| Compound | Space group | System | measured | Method | Result |
|---|---|---|---|---|---|
| carborundum | P3m1 | - | SiC (cubic, F-43m): smallest direct gap = 6.0 eV (300 K) | RS-DDH | calculated minimum direct band gap 3.978 eV |
| ScBN2 | R3m | - | - | QSGW | calculated minimum direct band gap 4.409 eV |
| Mg2ZnGe2O7 | P-421m | - | - | DFT-HSE06 | calculated minimum direct band gap 4.149 eV |
| LiCoC4O4 | P-43m | - | - | BLYP | calculated minimum direct band gap 4.063 eV |
| ordered Hf0.25Ti0.75O2 | Immm | uniaxial [100] strain of -0.8% | - | GFN1-xTB (tight binding) | calculated minimum direct band gap 1.522 eV |
| K2AgCoCl6 | P-3m1 | - | - | B3LYP | calculated minimum direct band gap 2.854 eV |
| BaSi7P10 | P1 | +1.6% biaxial strain parallel to (001) | - | PBEsol+D3 | calculated minimum direct band gap 0.756 eV |
| KTaO2 | R3m | - | - | DFT-HSE06 | calculated minimum direct band gap 2.487 eV |
| CsLi3Ta4O12 | Im-3 | - | - | DD-r2SCANH | calculated minimum direct band gap 4.242 eV |
| Mg6SeS2Te3 | P31m | +0.5% biaxial strain parallel to (0001) | - | r2SCAN0 | calculated minimum direct band gap 3.481 eV |
| Se2S | P1 | -3.6% (001) biaxial strain, out-of-plane dimension fixed | - | N12-SX | calculated minimum direct band gap 2.369 eV; harmonic average of the effective mass of holes over crystal directions 1.194 m_e |
| sulfurous anhydride | Fm-3m | - | - | r2SCANh | calculated minimum direct band gap 1.523 eV |